First-principles data

compound & space group & method & r2SCAN gap without the coupling [eV] & measured \\
\hline
triclinic C$_{10}$H$_7$ClN$_4$O$_7$ & #2 & r2SCAN & 2.79 & - \\
Ca5Ge2As6 & Pbam & r2SCAN & 0.18 & - \\
monoclinic C$_9$H$_7$N$_3$O & #15 & r2SCAN & 2.70 & - \\
monoclinic C$_5$H$_4$MgN$_2$O$_5$ & #4 & r2SCAN & 3.74 & - \\
Mg3Al2Si3O12 & Ia-3d & r2SCAN & 6.04 & band gap = 8.7 eV (pyrope, 300 K, normal-incidence specular reflectance) \\
Fr2NaYF6 & Fm-3m & r2SCAN & 7.50 & - \\
monoclinic TlNbOCl$_4$ & #5 & r2SCAN & 2.01 & - \\
triclinic C$_5$H$_{10}$N$_2$O$_7$P$_2$ & #2 & r2SCAN & 4.95 & - \\
CaSnI4 & P2/m & r2SCAN & 2.67 & - \\
orthorhombic TlCdBrCl$_2$ & #63 & r2SCAN & 3.05 & - \\
rhombohedral ordered Ba$_{0.5}$Ca$_{0.5}$Se & #166 & r2SCAN & 2.25 & - \\
CsTlSnSe2 & C2/m & r2SCAN & 0.89 & - \\
triclinic PaHCl$_6$ & #2 & r2SCAN & 2.78 & - \\
orthorhombic NaLiPbCl$_4$ & #74 & r2SCAN & 3.97 & - \\
triclinic C$_{10}$H$_9$N$_3$O$_2$ & #2 & r2SCAN & 1.94 & - \\
monoclinic TlCa$_2$AcSe$_4$ & #10 & r2SCAN & 0.95 & - \\
monoclinic RbNa$_2$Tl$_3$Cl$_6$ & #12 & r2SCAN & 3.63 & - \\
tetragonal Rb$_2$CaYbSb$_2$ & #115 & r2SCAN & 0.31 & - \\
monoclinic Na$_3$AcSb$_2$Se$_6$ & #12 & r2SCAN & 1.90 & - \\
monoclinic Rb$_2$VS$_3$ & #12 & r2SCAN & 0.87 & - \\
triclinic LiPbP$_3$O$_9$ & #2 & r2SCAN & 5.24 & - \\
trigonal Hg$_2$ZrS$_2$ & #164 & r2SCAN & 0.27 & - \\
orthorhombic FrCuCl$_2$ & #63 & r2SCAN & 2.34 & - \\
monoclinic PtGe$_2$Te$_2$Se$_2$ & #12 & r2SCAN & 0.15 & - \\